Computed values

At the DFT-PBEsol level, CdIn2SiO6 [R-3] shows a static dielectric constant of 15.4. According to DFT-r2SCAN, K2AuBi [Cmcm] has a static dielectric constant of 14.3. At the DFT-PBEsol level, Li1 Pt1 Si1 Y1 [F4̄3m] shows a static dielectric constant of 25.7. According to DFT-r2SCAN, Al4 As4 In1 Sb1 [Imm2] has a static dielectric constant of 11.4. At the DFT-r2SCAN level, Bi1 Cu1 O8 W2 [P1] (+0.5% biaxial strain parallel to (001)) shows a static dielectric constant of 44.0. At the r2SCAN+D3(BJ)-ATM level, Cs3 F1 H2 [Fmmm] shows a static dielectric constant of 8.8. At the DFT-PBEsol level, Cd1 N6 [C2] (pressurized to 15 GPa) shows a static dielectric constant of 16.7. At the DFT-PBEsol level, Be2 Se3 Zn1 [Cc] (+3.6% biaxial strain parallel to (001)) shows a static dielectric constant of 9.2.